DFT results

We ran CHGNet 0.3.0 (machine-learned potential) on tetragonal Li6NBr3 in I4/m (-3% uniaxial strain along [100]) and found that its strain energy E_s is 0.628 meV/atom and its uniaxial stress σ (positive in tension) is -0.428 GPa.

We ran MACE-MPA-0 (machine-learned potential) on monoclinic CoNi3B2 in C2 (-2.4% biaxial strain in the (100) plane) and found that its strain energy E_s is 11.88 meV/atom and its mean in-plane stress (negative in compression) is -9.053 GPa.

When hexagonal NbCoSi in P-62m (+2.25% shear strain between [0001] and [1-100]) is calculated with PET-OMat-S (machine-learned potential), the strain energy E_s is 2.820 meV/atom and the τ_shear is 2.972 GPa.

We ran GGA-PBE on a sheet of CdTiCl6 (+2.4% biaxial strain in its plane) and found that its strain energy E_s is 4.184 meV/atom and its average in-plane stress σ_2D (+ tensile, − compressive) is 0.586 N/m.

We ran CHGNet 0.3.0 (machine-learned potential) on TaSiC2 in Pm (-2.25% uniaxial strain along [001], other dimensions held) and found that its strain energy E_s is 4.019 meV/atom and its uniaxial stress σ (positive in tension) is -4.552 GPa.

We ran MACE-MPA-0 (machine-learned potential) on trigonal In2AlAs2Sb in P3m1 (-2.4% biaxial strain in the (0001) plane) and found that its strain energy E_s is 9.959 meV/atom and its mean in-plane stress (negative in compression) is -2.299 GPa.

When GaAlN2 in P3m1 (+1% uniaxial strain along [0001]) is calculated with GGA-PBEsol, the strain energy E_s is 1.134 meV/atom and the uniaxial stress σ (positive in tension) is 3.442 GPa.

When L12 Ni3Fe in Pm-3m (+2% biaxial strain in the (001) plane) is calculated with MACE-MPA-0 (machine-learned potential), the strain energy E_s is 7.346 meV/atom and the mean in-plane stress (negative in compression) is 4.991 GPa.

We ran PBE+D3(BJ) on trigonal Hf2ZrSe6 in P-3m1 (+1.6% biaxial strain in the (0001) plane, other dimensions held) and found that its strain energy E_s is 5.139 meV/atom and its mean in-plane stress (negative in compression) is 2.121 GPa.

We ran GGA-PBEsol on monoclinic SnSiO4 in Cc (+2.4% uniaxial strain along [010], other dimensions held) and found that its strain energy E_s is 1.008 meV/atom and its uniaxial stress σ (positive in tension) is 1.152 GPa.

When a 2D sheet of cadmium(II) iodide (+2% biaxial strain in its plane) is calculated with PET-MAD-S 1.6 (machine-learned potential), the strain energy E_s is 4.293 meV/atom and the average in-plane stress σ_2D (+ tensile, − compressive) is 0.625 N/m.

When wurtzite BeTe in P63mc (-2.25% biaxial strain in the (0001) plane, other dimensions held) is calculated with GFN1-xTB (tight binding), the strain energy E_s is 16.08 meV/atom and the mean in-plane stress (negative in compression) is -5.592 GPa.

When hexagonal MgZnO2 in P-6m2 (-0.5% biaxial strain in the (10-10) plane) is calculated with WC, the strain energy E_s is 0.245 meV/atom and the mean in-plane stress (negative in compression) is -0.694 GPa.

We ran AM05 on CsCl-type MgTl (+1.5% biaxial strain in the (001) plane) (remark: doubtful) and found that its strain energy E_s is 1.489 meV/atom.

We ran GFN1-xTB (tight binding) on hexagonal Si2GeSn in P-6m2 (+2.4% biaxial strain in the (0001) plane) and found that its strain energy E_s is 10.62 meV/atom and its mean in-plane stress (negative in compression) is 2.801 GPa.

We ran SevenNet-l3i5 (machine-learned potential) on monoclinic Be5Fe2Al4 in C2/m (-3.6% biaxial strain in the (001) plane, other dimensions held) and found that its strain energy E_s is 31.78 meV/atom and its mean in-plane stress (negative in compression) is -14.51 GPa.

We ran PET-MAD-S 1.6+D3(BJ) (machine-learned potential) on tetragonal Sc3InAlN5 in I4mm (+1% biaxial strain in the (110) plane) and found that its strain energy E_s is 2.733 meV/atom and its mean in-plane stress (negative in compression) is 3.900 GPa.

We ran PET-OMat-S (machine-learned potential) on orthorhombic nickel monosilicide in Pnma (-1% biaxial strain in the (001) plane) and found that its strain energy E_s is 2.023 meV/atom and its mean in-plane stress (negative in compression) is -2.736 GPa.

When orthorhombic PtCo3Si4 in Amm2 (+1% biaxial strain in the (010) plane) is calculated with MACE-MPA-0 (machine-learned potential), the strain energy E_s is 1.448 meV/atom and the mean in-plane stress (negative in compression) is 1.943 GPa.

When rhombohedral Na2HCl in R-3m (+1% biaxial strain in the (10-10) plane, other dimensions held) is calculated with GGA-PBE, the strain energy E_s is 0.497 meV/atom and the mean in-plane stress (negative in compression) is 0.502 GPa.

We ran SevenNet-l3i5 (machine-learned potential) on orthorhombic WMo2 in Fmmm (+0.75% biaxial strain in the (001) plane) and found that its strain energy E_s is 1.377 meV/atom and its mean in-plane stress (negative in compression) is 1.804 GPa.

When kesterite Cu2ZnSnSe4 in I-4 (-1% biaxial strain in the (001) plane) is calculated with GGA-PBEsol, the strain energy E_s is 0.910 meV/atom and the mean in-plane stress (negative in compression) is -0.639 GPa.

We ran PET-MAD-S 1.6+D3(BJ) (machine-learned potential) on hexagonal WMoS2Se2 in P-6m2 (-0.75% uniaxial strain along [1-100]) and found that its strain energy E_s is 0.588 meV/atom and its uniaxial stress σ (positive in tension) is -1.443 GPa.

When monoclinic MgCdZn2O4 in Cm (-3% uniaxial strain along [010]) is calculated with PW91, the strain energy E_s is 3.862 meV/atom and the uniaxial stress σ (positive in tension) is -3.053 GPa.